perovskite-phase CaTiO3 with Na occupying 4 of the Ca sites and Ta occupying 4 of the Ti sites in 8 formula units, single stress-free SQS cell, P1, axes apc ≤ bpc ≤ cpc by LDA (remark: not checked against measurements; the perovskite cell's tilts and polarity may come from its cation order) => avg. ∠M–X–M (X = anion linking MX₆ octahedra) 153.7 deg, largest departure of a unit-cell angle from 90° 1.2 deg